Computed values

compound, case, theory, remark, result
"dried amorphous SiO2, with strained, exposed Si and 1.4 free OH per nm²", "C atom (in C2H6N; bonded to 3 H and N; one of 2 alike) of reacted Mo(NMe2)4 (split into C6H18MoN3 (on O) and C2H6N (on Si)), coverage 0.69 per nm²", r2SCAN+rVV10, "one small patch, and a learned potential made the glass; the surface is metastable, as it has a lower form; other products may be lower", shortest C–H bond length 1.09 Å; largest bonded C–H distance 1.10 Å; C–N bond length 1.45 Å; vertical position with respect to the top non-H surface atom prior to adsorption 0.9 Å
hydroxylated α-Al2O3(0001) slab carrying 15.3 bridging OH groups per square nanometer of surface, "C atom (in C2H6AlO3; bonded to 3 H and Al) of the adsorbed product of the step O-AlMe2* + O3 → O-AlMe(OOOMe)* (earlier: AlMe3 monomer binds at O-H and loses Me as CH4), surface concentration Γ = 0.73 nm⁻²", r2SCAN+rVV10, the product may have lower forms, shortest C–H bond length 1.09 Å; largest bonded C–H distance 1.10 Å; C–Al bond length 1.96 Å; vertical position with respect to the top non-H surface atom prior to adsorption 2.7 Å